DFT results

With rev-vdW-DF2, we obtain for Pt2Zr2VS10 in P-3m1 a formation energy from the elements of -1.04 eV atom⁻¹.